First-principles data

r2SCAN+D3(BJ)-ATM gives the P(Se) defect in trigonal Hf2SnS4Se2 (P-3m1, trigonal) (1 in every 8 substituted) (remark: doubtful: the moment doesn't fit the electron count, so bands are partly filled on this k-mesh) a total magnetization of the cell of 0.778 Bohr magnetons and a largest local magnetic moment (spin contribution) of 0.212 Bohr magnetons.